Calculated properties

Within optB88-vdW//rev-vdW-DF2, the reaction CH3CH(CH3)OH* → CH3CH(CH3)O* + H* on Ir(111) precovered with 1.9 (EtCp) per nm² (1.61 nm² cell) (remark: the same calculation in rev-vdW-DF2 missed its lab check on clean surfaces' barriers; any barrier to entering the layer is left out) is found to have a transition-state energy relative to the gas-phase reactant of -0.27 eV.
Within r2SCAN+rVV10//rev-vdW-DF2, the reaction H2* → 2 H* on Si-terminated TaSi2(10-12) precovered with 9.2 Cl per nm² (1.53 nm² cell) (remark: the same calculation in rev-vdW-DF2 missed its lab check on clean surfaces' barriers; the layer has a lower arrangement that the search missed; the surface itself rearranges; counts from the reactant's rearranged layer; the top may be too high, as its layer is in a higher form than the reactant's; may include a further rebuilding of the surface; the layer is metastable; getting through the layer probably has a higher barrier) is found to have a transition-state energy relative to the gas-phase reactant of 0.27 eV.
the dissociation of adsorbed (CH3)3CNH2 into adsorbed CH3C(CH2)(CH3)NH2 and H on PF3-precovered Rh(111) (3.0 PF3 per nm²) (1.01 nm² cell) was studied in RPBE//rev-vdW-DF2 (remark: any barrier to entering the layer is left out), where its transition-state energy relative to the gas-phase reactant equals 1.03 eV.
the surface reaction CH3CCH(ads) → CH3CC(ads) + H(ads) on Al/Ni-terminated NiAl(110) initially covered with Al(CH3) at 5.3 per nm² (0.94 nm² cell) was studied in RPBE//rev-vdW-DF2 (remark: the layer rearranges into a higher form than its reference, and a lower one may exist; any barrier to entering the layer is left out), where its transition-state energy relative to the gas-phase reactant equals 1.14 eV.